With LDA, we obtain for the (111) surface of L12 Fe3Ni [Pm-3m] (8.0 Å film) an average DOS within approximately ±0.2 eV of the Fermi level of 1.560 states/eV per atom, a spin polarization around the Fermi energy of -4.18 % and a max. atomic spin moment m$_s$ of 2.447 Bohr magnetons.
With PBEsol, we obtain for Au$_2$La [P6/mmm, hexagonal] an average DOS within approximately ±0.2 eV of the Fermi level of 0.800 states/eV per atom and a mean carrier speed at the Fermi energy of 4.665 10⁵ m/s.
Calculations on a (110)-oriented surface of MgHgS$_2$ [P4/mmm, tetragonal] (t$_{film}$ = 8.0 Å) with PBEsol (remark: doubtful) yield an average DOS within approximately ±0.2 eV of the Fermi level of 0.114 states/eV per atom.
Calculations on the (110) surface of GeNiSi [F-43m] (5.9 Å film) with AM05 yield an average DOS within approximately ±0.2 eV of the Fermi level of 0.557 states/eV per atom.
With LDA, we obtain for a thin film exposing the (001) face of VSr$_2$O$_4$ (~13 Å thick, outermost Sr replaced by Ca) an average DOS within approximately ±0.2 eV of the Fermi level of 0.402 states/eV per atom, a spin polarization around the Fermi energy of 80.86 % and a max. atomic spin moment m$_s$ of 0.579 Bohr magnetons.
Calculations on B2 GaCo [Pm$\bar{3}$m, cubic] with PBE yield an average DOS within approximately ±0.2 eV of the Fermi level of 0.628 states/eV per atom and a mean carrier speed at the Fermi energy of 2.646 10⁵ m/s.
With rev-vdW-DF2, we obtain for a (010)-oriented surface of NbTiZrN$_3$ [Imm2, orthorhombic] (t$_{film}$ = 8.8 Å) an average DOS within approximately ±0.2 eV of the Fermi level of 0.386 states/eV per atom.
With PBE+D4, we obtain for a thin film exposing the (001) face of AgMg$_2$ (~10 Å thick, outermost Mg replaced by Li) (remark: doubtful) an average DOS within approximately ±0.2 eV of the Fermi level of 0.341 states/eV per atom.
Calculations on a (100)-oriented surface of rutile chromium(IV) oxide (t$_{film}$ = 8.8 Å) with PBE yield an average DOS within approximately ±0.2 eV of the Fermi level of 0.360 states/eV per atom, a spin polarization around the Fermi energy of 100 % and a max. atomic spin moment m$_s$ of 2.201 Bohr magnetons.
With PBEsol, we obtain for a (110)-oriented surface of SnCuAu$_2$ [P4mm, tetragonal] (t$_{film}$ = 7.5 Å) an average DOS within approximately ±0.2 eV of the Fermi level of 0.364 states/eV per atom.
Calculations on a (0001)-oriented surface of hcp cobalt metal (t$_{film}$ = 9.9 Å) with PBEsol yield an average DOS within approximately ±0.2 eV of the Fermi level of 0.945 states/eV per atom, a spin polarization around the Fermi energy of -66.82 % and a max. atomic spin moment m$_s$ of 1.663 Bohr magnetons.
Calculations on a (101) film of SrNi2As2 (about 8 Å thick (on the ordered crystal's own axes)) with PW91 yield an average DOS within approximately ±0.2 eV of the Fermi level of 0.709 states/eV per atom.
With PBEsol, we obtain for a (001)-oriented surface of SnCuAg [I4/mmm, tetragonal] (t$_{film}$ = 19.9 Å) (remark: doubtful) an average DOS within approximately ±0.2 eV of the Fermi level of 0.361 states/eV per atom.
Calculations on a (110)-oriented surface of tetrataenite (NiFe) (t$_{film}$ = 8.7 Å) with PBEsol yield an average DOS within approximately ±0.2 eV of the Fermi level of 0.868 states/eV per atom, a spin polarization around the Fermi energy of -56.37 % and a max. atomic spin moment m$_s$ of 2.896 Bohr magnetons.
Calculations on the (100) surface of Tl2PbSnTe4 [C2/m] (22.2 Å film) with PBEsol yield an average DOS within approximately ±0.2 eV of the Fermi level of 0.603 states/eV per atom.
With PBEsol, we obtain for Bi$_4$AuSn$_4$Cu [C2, monoclinic] an average DOS within approximately ±0.2 eV of the Fermi level of 0.517 states/eV per atom.
With PBE, we obtain for a (100)-oriented surface of PdTiSi$_2$ [Pmn2$_1$, orthorhombic] (t$_{film}$ = 7.8 Å) an average DOS within approximately ±0.2 eV of the Fermi level of 0.544 states/eV per atom.
Calculations on a (110)-oriented surface of AlCuNi [I4mm, tetragonal] (t$_{film}$ = 6.2 Å) with LDA yield an average DOS within approximately ±0.2 eV of the Fermi level of 0.416 states/eV per atom.
With PBEsol, we obtain for a (001)-oriented surface of CoRuSi$_2$ [P2$_1$, monoclinic] (t$_{film}$ = 9.1 Å) an average DOS within approximately ±0.2 eV of the Fermi level of 0.475 states/eV per atom.
With r2SCAN, we obtain for a (101)-oriented surface of epsilon-titanium dihydride [I4/mmm, tetragonal] (t$_{film}$ = 7.6 Å) an average DOS within approximately ±0.2 eV of the Fermi level of 0.494 states/eV per atom.
With LDA, we obtain for the (11-20) surface of Co2Pd [P-3m1] (6.6 Å film) an average DOS within approximately ±0.2 eV of the Fermi level of 1.144 states/eV per atom, a spin polarization around the Fermi energy of -64.46 % and a max. atomic spin moment m$_s$ of 1.918 Bohr magnetons.
Calculations on a thin film exposing the (010) face of WTa (parent-cubic {110} orientation, thickness of about 12 Å, with replacement of the outermost tantalum by molybdenum) with PBE yield an average DOS within approximately ±0.2 eV of the Fermi level of 0.683 states/eV per atom.
Calculations on a (010)-oriented surface of C54 titanium digermanide (t$_{film}$ = 10.7 Å) with PBEsol yield an average DOS within approximately ±0.2 eV of the Fermi level of 0.535 states/eV per atom.
Calculations on a (100)-oriented surface of ZrHfN$_2$ [Pmmn, orthorhombic] (t$_{film}$ = 4.7 Å) with PBEsol yield an average DOS within approximately ±0.2 eV of the Fermi level of 0.611 states/eV per atom.